Compound & Symmetry & Case & Theory & Result & experiment \\
\hline
LaPd2Ge2 & I4/mmm & - & r2SCAN & a 4.386 Å; unit-cell parameter c 10.12 Å & a = 4.338, c = 10.063 Å (CeAl2Ga2 type) \\
face-centered cubic copper & - & - & PBE & a 3.634 Å & a = 3.61 Å (cubic) \\
Cu₂As & No. 129 & - & PBE & a 3.824 Å; unit-cell parameter c 5.935 Å; mass per unit volume 7.729 g/cc; ⟨dNN⟩ 2.486 Å; minimum distance between any two atoms 2.445 Å & a = 3.788, c = 5.942 Å (Cu2Sb type) \\
Ga₃In₂Sb₅ & No. 160 & - & PBEsol & a 4.440 Å; unit-cell parameter c 54.41 Å & - \\
Al₅PAs₂Sb₂ & No. 1 & sulfur incorporated on the arsenic sublattice (S_As) (site 1 of 2), 1 out of 6 & PBE & a 4.165 Å; unit cell dimension b 5.848 Å; unit-cell parameter c 10.95 Å; average of the 4 shortest interatomic distances from the doping site 2.501 Å; relative variation of the volume per atom -0.862 % & - \\
CaLa₂RuO₆ & No. 148 & iron incorporated on the ruthenium sublattice (Fe_Ru), 1 out of 4 & r2SCAN & a 5.907 Å; unit-cell parameter c 13.43 Å; average of the 6 shortest interatomic distances from the doping site 1.917 Å; relative variation of the volume per atom -1.465 % & - \\
MoReS4 & Cm & - & PBE+D3(BJ) & a 12.14 Å; unit cell dimension b 3.115 Å; unit-cell parameter c 5.460 Å; mass per unit volume 6.678 g/cc; ⟨dNN⟩ 2.385 Å; β (conventional cell) 98.75 deg & - \\
CdHfAs2O8 & I-4m2 & - & PBEsol & a 6.882 Å; unit-cell parameter c 6.165 Å; mass per unit volume 6.469 g/cc; ⟨dNN⟩ 1.793 Å; minimum distance between any two atoms 1.710 Å & - \\
In₂AsP & No. 115 & carbon incorporated on the phosphorus sublattice (C_P) (site 1 of 2), 1 out of 6 & PBEsol & a 4.175 Å; unit-cell parameter c 17.76 Å; average of the 4 shortest interatomic distances from the doping site 2.219 Å; relative variation of the volume per atom -3.639 % & - \\
GeBi₂SeTe₃ & No. 160 & - & rev-vdW-DF2 & a 4.292 Å; unit-cell parameter c 41.09 Å; mass per unit volume 7.238 g/cc; ⟨dNN⟩ 3.005 Å; average interlayer spacing 13.70 Å & - \\
K₄SnTe₄ & No. 215 & arsenic incorporated on the tellurium sublattice (As_Te), 6.25% As-doped & PBEsol & a 7.121 Å; ⟨dNN⟩ at the dopant site 2.565 Å; relative variation of the volume per atom -0.702 % & - \\
MgGe2Br6 & P-3m1 & Ga substituting for Ge, 1 in 8 & rVV10 & a 3.982 Å; unit-cell parameter c 18.95 Å; average of the 6 shortest interatomic distances from the doping site 2.821 Å; relative variation of the volume per atom -0.340 % & - \\
HfZr₂TiO₈ & No. 82 & lutetium incorporated on the zirconium sublattice (Lu_Zr) (8-fold site), 25% Lu-doped & PBEsol & a 5.040 Å; unit-cell parameter c 10.41 Å; average of the 8 shortest interatomic distances from the doping site 2.283 Å; relative variation of the volume per atom 1.700 % & - \\
TiVCo₂Si₂ & No. 31 & - & PBE & a 3.622 Å; unit cell dimension b 6.034 Å; unit-cell parameter c 6.876 Å; mass per unit volume 6.030 g/cc; ⟨dNN⟩ 2.359 Å; minimum distance between any two atoms 2.257 Å & - \\
Hf3ZrNb4N8 & P-6m2 & - & r2SCAN & a 6.092 Å; unit-cell parameter c 5.551 Å & - \\
skutterudite iron triantimonide & - & tin incorporated on the antimony sublattice (Sn_Sb), 1 out of 24 & PBE & a 9.188 Å; average of the 2 shortest interatomic distances from the doping site 2.514 Å; relative variation of the volume per atom 0.300 % & - \\